Simulation summary

Crystal  System  Functional  Remark  Result
Si(100)-2×1 surface with one OH and one H per dimer and all OH groups aligned on one side of the row  reaction O-H* + ZrCl4 → O-ZrCl3* + HCl (first ligand exchange), in-plane supercell area of 1.18 nm²  r2SCAN+rVV10  -  length of the newly formed Zr–O bond in the product 1.93 angstrom
hydroxylated wurtzite ZnO(10-10), with 3.0 terminal OH, 3.0 bridging OH and 3.0 H2O per nm²  reaction O-H* + ZrCl4 → O-ZrCl3* + HCl (first ligand exchange), A = 1.34 nm² per surface cell  r2SCAN+rVV10  other bonds change too  Zr-O bond length of the newly formed bond in the product 1.89 angstrom
amorphous SiO2 with 4.1 OH per nm²  reaction O-H* + O-Zr(C5H5)(NMe2)2* → (O)2Zr(C5H5)(NMe2)* + HNMe2 (later ligand exchange; following O-H* + ZrCp(NMe2)3 → O-Zr(C5H5)(NMe2)2* + HNMe2; the grafted Zr is bonded to one O of the surface), 1.45 nm² cell  r2SCAN+rVV10  one patch of a glass that a learned potential made  Zr-O bond length of the newly formed bond in the product 2.04 angstrom
a-HfO2 with 6.7 OH/nm²  reaction O-H* + ZrCp(NMe2)3 → O-Zr(C5H5)(NMe2)2* + HNMe2 (first ligand exchange), A = 1.19 nm² per surface cell  r2SCAN+rVV10  one patch of a glass that a learned potential made; other bonds change too  Zr-O bond length of the newly formed bond in the product 1.94 angstrom
OH/H-terminated Ge(100)-(2×1), one of each per dimer, with all OH groups on the same side of the dimer row  reaction O-H* + ZrCl4 → O-ZrCl3* + HCl (first ligand exchange), A = 1.28 nm² per surface cell  r2SCAN+rVV10  -  Zr-O bond length of the newly formed bond in the product 1.91 angstrom
monoclinic ZrO2(-111) with a bridging hydroxyl coverage of 4.5 OH/nm²  reaction (O)2Zr(NMe2)2* + H2O → (O)2Zr(NMe2)(OH)* + HNMe2 (co-reactant's ligand exchange; following O-H* + Zr(NMe2)4 → O-Zr(NMe2)3* + HNMe2 and then O-H* + O-Zr(NMe2)3* → (O)2Zr(NMe2)2* + HNMe2; the grafted Zr is bonded to four O of the surface), A = 1.33 nm² per surface cell  r2SCAN+rVV10  -  Zr-O bond length of the newly formed bond in the product 2.12 angstrom; H-O bond length of the newly formed bond in the product 0.96 angstrom